First-principles data

The reaction La* + 3 Cl* + C2H6(g) → La vacancy + LaCl2(C2H5)(g) + HCl(g) at a top La atom (originally bonded to 8 Cl) on (101̄0)-oriented LaCl₃ surface (surface area of 1.96 nm² per cell) was studied in r²SCAN+rVV10 (remark: this method missed its lab check on which materials etch), where its overall reaction energy per atom removed equals 7.54 eV. The reaction Ga* + 3 F* + 2 CO(g) → Ga vacancy + GaF3(CO)2(g) at a top Ga atom (originally bonded to 5 F) on GaF3(01-12) at its fivefold site (2.01 nm² cell) was studied in r²SCAN+rVV10 (remark: not checked against measurements), where its overall reaction energy per atom removed equals 3.75 eV. Within ωB97M-V//r²SCAN+rVV10, the reaction Fe* + 3 F* + 2 SiCl4(g) → Fe vacancy + FeFCl2(g) + 2 SiFCl3(g) at a top Fe atom (originally bonded to 5 F) on 5-fold site on the FeF₃(011̄2) surface (surface area of 1.33 nm² per cell) (remark: r2SCAN+rVV10 missed its lab check on which materials etch) is found to have an overall reaction energy per atom removed of 3.31 eV. Within r²SCAN+rVV10, the reaction Hf* + 4 F* + 2 CH3OH(g) → Hf vacancy + HfF2(OCH3)2(g) + 2 HF(g) at a top Hf atom (originally bonded to 6 F; already out on the surface, 6.3 Å from its lattice site) on fluorine-terminated m-HfO₂(1̄11) with a F surface density of 18.3 nm⁻² (reconstructed surface, 1.31 nm² cell) (remark: this method missed its lab check on which materials etch; the surface has many rebuilt forms, and lower ones may exist; the surface is metastable, as it has a lower form) is found to have an overall reaction energy per atom removed of 3.40 eV. The reaction Sn* + 4 F* + THF(g) → Sn vacancy + SnF4(THF)(g) at a top Sn atom (originally bonded to 6 F) on (001)-oriented SnF₄ surface (surface area of 1.65 nm² per cell) was studied in HSE06-D3(BJ)//r²SCAN+rVV10 (remark: not checked against measurements), where its overall reaction energy per atom removed equals 3.04 eV. Within ωB97M-V//r²SCAN+rVV10, the reaction Hf* + 4 F* + 4 CH4(g) → Hf vacancy + Hf(CH3)4(g) + 4 HF(g) at a top Hf atom (originally bonded to 6 F) on (1̄11)-oriented HfF₄ surface (surface area of 1.78 nm² per cell) (remark: r2SCAN+rVV10 missed its lab check on which materials etch) is found to have an overall reaction energy per atom removed of 12.53 eV. Within rev-vdW-DF2//r²SCAN+rVV10, the reaction Y* + 3 F* + 3 HNMe2(g) → Y vacancy + Y(NMe2)3(g) + 3 HF(g) at a top Y atom (originally bonded to 3 O and 3 F) on fluorinated bixbyite Y2O3(111), with 3.1 F per nm² (1.94 nm² cell) (remark: r2SCAN+rVV10 missed its lab check on which materials etch) is found to have an overall reaction energy per atom removed of 12.10 eV.